Simulation summary

compound	space group	case	theory	remark	result
MnFeCoPd	P4mm	-	r2SCAN meta-GGA	doubtful: it relaxed to a cell whose proportions differ from the given one's by over 8%	vL (polycrystal) 5.341 km s⁻¹; S-wave velocity of the polycrystalline material 2.903 km s⁻¹; Debye temperature ΘD from the average sound velocity 408.4 K
tetragonal Y₄ScS₄	I4/m, tetragonal	(110) surface, slab thickness = 11.9 Å	DFT (PBEsol)	-	D(E) averaged from about 0.2 eV below to about 0.2 eV above EF 0.666 states/eV per atom
rhombohedral Hf₂CSe	R3m, rhombohedral	(112̄0) surface, slab thickness = 6.8 Å	HSE03	-	D(E) averaged from about 0.2 eV below to about 0.2 eV above EF 0.353 states/eV per atom
tetragonal Sr₂RhPtN	P4/mmm, tetragonal	P incorporated on the N sublattice, 1 out of 6	DFT (PBEsol)	-	substitutional energy 1.53 eV
tetragonal Sc₂NiAl₄Si₂	I4/mmm, tetragonal	-	SevenNet-0 (machine-learned potential)	-	wavenumber of the lowest-lying optical phonon at the Brillouin zone centre (negative if imaginary) 93.43 cm^-1
trigonal K₂MgCoH₆	P3̄m1, trigonal	(112̄0) surface, slab thickness = 11.5 Å	DFT-LDA	doubtful: it includes the strain energy of another functional's geometry	surface formation energy 0.33 J/m2
orthorhombic HfAgAu₃	Amm2, orthorhombic	-	r2SCAN meta-GGA	-	D(E) averaged from about 0.4 eV below to about 0.4 eV above EF 0.420 states/eV per atom; alloy formation enthalpy from the I4/mmm parent compounds HfAu₄ and HfAg₄ -28.77 meV atom⁻¹
tetragonal Sc₅PdNi₄	P4/mmm, tetragonal	-	HSE06 hybrid DFT	-	theoretical energy gap 0.00 eV
BaCaZnSe3	Cmcm	Sr substituting for Ba, 1 in 6	TPSSh	-	theoretical width of the largest electronic gap close to EF 2.606 eV; theoretical HOMO-LUMO gap 2.606 eV
orthorhombic CrCo₂	Cmcm, orthorhombic	-	PET-OMat-S (machine-learned potential)	-	mean atomic volume 10.6 A^3/atom
Ba2Sr2Pd2Au	R3m	-	DFT (PBEsol)	-	D(E) averaged from about 0.4 eV below to about 0.4 eV above EF 0.608 states/eV per atom; alloy formation enthalpy from the R3̄m parent compounds Sr₄Pd₂Au and Ba₄Pd₂Au 23.30 meV atom⁻¹
orthorhombic PtTe₅	Cmmm, orthorhombic	-	PET-MAD-S 1.6 (machine-learned potential)	-	formation energy per atom -0.16 eV per atom
rhombohedral CrSb₃S₈	R3̄m, rhombohedral	-	rVV10	-	elastic stiffness c13 12.89 GPa; elastic stiffness c33 37.45 GPa; elastic stiffness c44 9.63 GPa; maximum site-projected spin moment 2.171 μ_B; Poisson's ratio from the Hill-averaged bulk and shear moduli 0.258
trigonal ScNi₂P₂	P3̄m1, trigonal	neutral interstitial P, relative to the pure elements, supercell of 30 atoms	PET-OMat-S (machine-learned potential)	-	ΔEf 1.81 eV
tetragonal AgSbHF₅	I4mm, tetragonal	-	SevenNet-0 (machine-learned potential)	doubtful: the cell and its end members may not have kept one structure	alloy formation enthalpy from the Fm3̄m parent compounds AgSbF₆ and AgSbH₆ 21.13 meV atom⁻¹
hexagonal Sr₃Cu₂AgZn₃	P6̄2c, hexagonal	-	WC	-	D(E) averaged from about 0.4 eV below to about 0.4 eV above EF 0.585 states/eV per atom
MnPdS2	R-3m	(11-20) surface, 9.3 Å film	vdW-DF2	-	total magnetic moment per atom 0.75 μ_B/atom
Ti2Nb5Mo	I4/mmm	(100) surface, 9.1 Å film	HSE06 hybrid DFT	-	D(E) averaged from about 0.2 eV below to about 0.2 eV above EF 1.049 states/eV per atom
tetragonal SrPd₂P₄	I4/mmm, tetragonal	-	r2SCAN meta-GGA	-	D(E) averaged from about 0.4 eV below to about 0.4 eV above EF 0.209 states/eV per atom; Voigt–Reuss–Hill shear modulus 37.82 GPa; Young's modulus (Voigt–Reuss–Hill average) 100.7 GPa; elastic stiffness c11 184.1 GPa; elastic stiffness c12 42.79 GPa; elastic stiffness c13 72.37 GPa
monoclinic Sr₂Ni₅PdSn	Cm, monoclinic	-	PET-OMat-S (machine-learned potential)	-	Voigt–Reuss–Hill shear modulus 25.76 GPa; Young's modulus (Voigt–Reuss–Hill average) 69.88 GPa; ω_max(Γ) of the simulation cell 247.3 cm^-1; alloy formation enthalpy from the C2/m parent compounds Sr₂Pd₆Sn and Sr₂Ni₆Sn 4.870 meV atom⁻¹; Poisson's ratio from the Hill-averaged bulk and shear moduli 0.356; vL (polycrystal) 4.009 km s⁻¹
Ru4Al5Ge	Cmmm	-	r2SCAN meta-GGA	-	density 7.517 g/cc; average nearest-neighbor distance 2.546 Å; a-axis length 4.341 Å; lattice constant b 14.32 Å; c-axis lattice parameter 4.349 Å; mean bond length at the Al site for 14-fold coordination 2.775 Å
orthorhombic Hf₂Zr₄Si₃	Amm2, orthorhombic	-	HSE06 hybrid DFT	-	vL (polycrystal) 5.830 km s⁻¹; S-wave velocity of the polycrystalline material 3.433 km s⁻¹; Debye temperature ΘD from the average sound velocity 421.6 K
Ir3Ni	Pmmm	-	DFT (PBEsol)	-	S-wave velocity of the polycrystalline material 3.061 km s⁻¹; Debye temperature ΘD from the average sound velocity 429.0 K
trigonal IrSn	P3̄m1, trigonal	Cd incorporated on the Ir sublattice, 1 out of 18	DFT (PBEsol)	-	D(E) averaged from about 0.4 eV below to about 0.4 eV above EF 0.408 states/eV per atom